Q: What does PBEsol+DMFT give for V2MoTe6 in C2/m, no. 12 (ε_[010] = -2.25%, uniaxial)?
A: The largest lasting moment of a d shell in the paramagnet is 0.295 μB, the largest instantaneous moment of a d shell is 1.929 μB and the mass enhancement of the quasiparticles is 1.224.

Task: estimate the PBEsol+DMFT result for chromium diarsenide in P63/mmc, no. 194.
Answer: largest lasting moment of a d shell in the paramagnet 0.193 μB, largest instantaneous moment of a d shell 2.017 μB and mass enhancement of the quasiparticles 1.372

Q: What does PBEsol+DMFT give for Ti2In2N in R-3m, no. 166?
A: The largest lasting moment of a d shell in the paramagnet is 0.120 μB, the largest instantaneous moment of a d shell is 1.570 μB and the mass enhancement of the quasiparticles is 1.173.

Q: What does PBEsol+DMFT give for Ru2Ge in Immm, no. 71?
A: The largest lasting moment of a d shell in the paramagnet is 0.167 μB, the largest instantaneous moment of a d shell is 1.543 μB and the mass enhancement of the quasiparticles is 1.222.

Task: estimate the PBEsol+DMFT result for Co4Mn3Fe in Im-3m, no. 229.
Answer: largest lasting moment of a d shell in the paramagnet 3.281 μB and largest instantaneous moment of a d shell 3.501 μB

Q: What does PBEsol+DMFT give for ZrRhPtAu in Pmmm, no. 47?
A: The largest lasting moment of a d shell in the paramagnet is 0.000 μB, the largest instantaneous moment of a d shell is 1.190 μB and the mass enhancement of the quasiparticles is 1.016.

Q: What does PBEsol+DMFT give for Cd2MnO3 in P63mc, no. 186 (remark: not the ground state)?
A: The largest lasting moment of a d shell in the paramagnet is 4.826 μB and the largest instantaneous moment of a d shell is 4.843 μB.

Task: estimate the PBEsol+DMFT result for CaCrMnP2 in I-4m2, no. 119 (+1.5% (100) biaxial strain).
Answer: largest lasting moment of a d shell in the paramagnet 1.595 μB and largest instantaneous moment of a d shell 2.393 μB

Q: What does PBEsol+DMFT give for Ti2VMoN2 in Imm2, no. 44?
A: The largest lasting moment of a d shell in the paramagnet is 0.318 μB, the largest instantaneous moment of a d shell is 1.872 μB and the mass enhancement of the quasiparticles is 1.258.

Q: What does PBEsol+DMFT give for Ca2ZrMnO6 in Fm-3m, no. 225 (remark: not the ground state)?
A: The largest lasting moment of a d shell in the paramagnet is 2.911 μB and the largest instantaneous moment of a d shell is 3.118 μB.

Q: What does PBEsol+DMFT give for Cu2RhAl3 in Cmmm?
A: The largest lasting moment of a d shell in the paramagnet is 0.000 μB, the largest instantaneous moment of a d shell is 1.078 μB and the mass enhancement of the quasiparticles is 1.025.

Q: What does PBEsol+DMFT give for MgRh2In in Fm-3m, no. 225 (lattice parameters set to MgNi2In values)?
A: The largest lasting moment of a d shell in the paramagnet is 0.039 μB, the largest instantaneous moment of a d shell is 1.065 μB and the mass enhancement of the quasiparticles is 1.113.

Task: estimate the PBEsol+DMFT result for FePb2 in I4/mcm, no. 140.
Answer: largest lasting moment of a d shell in the paramagnet 2.141 μB and largest instantaneous moment of a d shell 2.495 μB

Task: estimate the PBEsol+DMFT result for CrIr3 in Pm-3m, no. 221 (+1.5% (110) biaxial strain).
Answer: largest lasting moment of a d shell in the paramagnet 1.177 μB, largest instantaneous moment of a d shell 2.360 μB and mass enhancement of the quasiparticles 1.871

Task: estimate the PBEsol+DMFT result for Ni3AgN in Pm-3m, no. 221 (-1.5% (001) biaxial strain).
Answer: largest lasting moment of a d shell in the paramagnet 0.270 μB, largest instantaneous moment of a d shell 1.055 μB and mass enhancement of the quasiparticles 1.756

Task: estimate the PBEsol+DMFT result for ordered Zr0.5Ti0.5Te2 in P2/m, no. 10 (ε_[001] = -2%, uniaxial).
Answer: largest lasting moment of a d shell in the paramagnet 0.111 μB, largest instantaneous moment of a d shell 1.541 μB and mass enhancement of the quasiparticles 1.096